{"formula": "TiNiRhGa", "sg": "I-4m2", "xc": "r2SCAN", "Drude plasma energy ħΩ_p [eV]": 1.96, "root mean square (RMS) electron velocity on the Fermi surface [×10⁵ m/s]": 3.01, "λ × ρ_0 [×10⁻¹⁶ Ω m²]": 41.5, "lowest free-carrier plasma energy [eV]": 1.56, "Drude plasma energy (maximum over directions) [eV]": 2.57, "product of resistivity and electron mean free path along the most favourable axis [×10⁻¹⁶ Ω m²]": 25.7}
{"formula": "ZrZnSi", "sg": "P-6m2", "xc": "r2SCAN", "Drude plasma energy ħΩ_p [eV]": 2.37, "root mean square (RMS) electron velocity on the Fermi surface [×10⁵ m/s]": 5.28, "λ × ρ_0 [×10⁻¹⁶ Ω m²]": 47.9, "lowest free-carrier plasma energy [eV]": 2.24, "Drude plasma energy (maximum over directions) [eV]": 2.60, "product of resistivity and electron mean free path along the most favourable axis [×10⁻¹⁶ Ω m²]": 41.1}
{"formula": "LaYZn2Ga2", "sg": "P3m1", "xc": "r2SCAN", "Drude plasma energy ħΩ_p [eV]": 2.14, "root mean square (RMS) electron velocity on the Fermi surface [×10⁵ m/s]": 5.14, "λ × ρ_0 [×10⁻¹⁶ Ω m²]": 58.8, "lowest free-carrier plasma energy [eV]": 1.13, "Drude plasma energy (maximum over directions) [eV]": 2.49, "product of resistivity and electron mean free path along the most favourable axis [×10⁻¹⁶ Ω m²]": 44.8}
{"formula": "ZrHg", "sg": "P4/mmm", "xc": "r2SCAN", "Drude plasma energy ħΩ_p [eV]": 4.02, "root mean square (RMS) electron velocity on the Fermi surface [×10⁵ m/s]": 5.01, "λ × ρ_0 [×10⁻¹⁶ Ω m²]": 16.9, "lowest free-carrier plasma energy [eV]": 3.53, "Drude plasma energy (maximum over directions) [eV]": 4.25, "product of resistivity and electron mean free path along the most favourable axis [×10⁻¹⁶ Ω m²]": 14.8}
{"formula": "NdAgAs2", "sg": "Pnma", "xc": "r2SCAN", "Drude plasma energy ħΩ_p [eV]": 2.29, "root mean square (RMS) electron velocity on the Fermi surface [×10⁵ m/s]": 6.22, "λ × ρ_0 [×10⁻¹⁶ Ω m²]": 61.8, "lowest free-carrier plasma energy [eV]": 0.70, "Drude plasma energy (maximum over directions) [eV]": 3.23, "product of resistivity and electron mean free path along the most favourable axis [×10⁻¹⁶ Ω m²]": 33.6}
{"formula": "Hg2NbBr5", "sg": "I4mm", "xc": "r²SCAN+rVV10", "Drude plasma energy ħΩ_p [eV]": 2.18, "root mean square (RMS) electron velocity on the Fermi surface [×10⁵ m/s]": 5.02, "λ × ρ_0 [×10⁻¹⁶ Ω m²]": 71.8, "lowest free-carrier plasma energy [eV]": 1.13, "Drude plasma energy (maximum over directions) [eV]": 3.43, "product of resistivity and electron mean free path along the most favourable axis [×10⁻¹⁶ Ω m²]": 45.3}
{"formula": "Ca2MgIn5", "sg": "I4/mmm", "xc": "r2SCAN", "Drude plasma energy ħΩ_p [eV]": 6.09, "root mean square (RMS) electron velocity on the Fermi surface [×10⁵ m/s]": 9.48, "λ × ρ_0 [×10⁻¹⁶ Ω m²]": 13.5, "lowest free-carrier plasma energy [eV]": 5.70, "Drude plasma energy (maximum over directions) [eV]": 6.28, "product of resistivity and electron mean free path along the most favourable axis [×10⁻¹⁶ Ω m²]": 13.0}
{"formula": "Mg2Pt9Au", "sg": "P4/mmm", "xc": "r2SCAN", "Drude plasma energy ħΩ_p [eV]": 4.91, "root mean square (RMS) electron velocity on the Fermi surface [×10⁵ m/s]": 4.07, "λ × ρ_0 [×10⁻¹⁶ Ω m²]": 9.26, "lowest free-carrier plasma energy [eV]": 4.14, "Drude plasma energy (maximum over directions) [eV]": 5.25, "product of resistivity and electron mean free path along the most favourable axis [×10⁻¹⁶ Ω m²]": 8.20}
{"formula": "BaBi3Sb", "sg": "P-1", "xc": "r²SCAN+rVV10", "Drude plasma energy ħΩ_p [eV]": 2.58, "root mean square (RMS) electron velocity on the Fermi surface [×10⁵ m/s]": 4.90, "λ × ρ_0 [×10⁻¹⁶ Ω m²]": 39.1, "lowest free-carrier plasma energy [eV]": 1.98, "Drude plasma energy (maximum over directions) [eV]": 3.24, "product of resistivity and electron mean free path along the most favourable axis [×10⁻¹⁶ Ω m²]": 26.3}
{"formula": "Eu2As2O7", "sg": "P1", "xc": "r2SCAN", "Drude plasma energy ħΩ_p [eV]": 0.15, "root mean square (RMS) electron velocity on the Fermi surface [×10⁵ m/s]": 0.09, "λ × ρ_0 [×10⁻¹⁶ Ω m²]": 217, "lowest free-carrier plasma energy [eV]": 0.11, "Drude plasma energy (maximum over directions) [eV]": 0.16, "product of resistivity and electron mean free path along the most favourable axis [×10⁻¹⁶ Ω m²]": 179}
{"formula": "Sc4PdAu3", "sg": "Pmmm", "xc": "r2SCAN", "Drude plasma energy ħΩ_p [eV]": 5.42, "root mean square (RMS) electron velocity on the Fermi surface [×10⁵ m/s]": 5.97, "λ × ρ_0 [×10⁻¹⁶ Ω m²]": 10.6, "lowest free-carrier plasma energy [eV]": 5.18, "Drude plasma energy (maximum over directions) [eV]": 5.66, "product of resistivity and electron mean free path along the most favourable axis [×10⁻¹⁶ Ω m²]": 9.40}
{"formula": "FeCuSb2", "sg": "P-3m1", "xc": "r2SCAN", "Drude plasma energy ħΩ_p [eV]": 4.26, "root mean square (RMS) electron velocity on the Fermi surface [×10⁵ m/s]": 4.98, "λ × ρ_0 [×10⁻¹⁶ Ω m²]": 15.8, "lowest free-carrier plasma energy [eV]": 3.76, "Drude plasma energy (maximum over directions) [eV]": 4.49, "product of resistivity and electron mean free path along the most favourable axis [×10⁻¹⁶ Ω m²]": 14.2}